| formula | space group | functional | remark | alloy formation enthalpy from the R-3m parent compounds Sn<sub>2</sub>PSe<sub>2</sub> and Sn<sub>2</sub>AsSe<sub>2</sub> [meV/atom] |
|---|---|---|---|---|
| Sn<sub>6</sub>As<sub>2</sub>PSe<sub>6</sub> | #12 | PET-MAD-S 1.6 (machine-learned potential) | doubtful: it includes the strain energy of another functional's geometry | 2.009 |
| Sn<sub>6</sub>AsP<sub>2</sub>Se<sub>6</sub> | #12 | PET-MAD-S 1.6 (machine-learned potential) | doubtful: it includes the strain energy of another functional's geometry | 1.921 |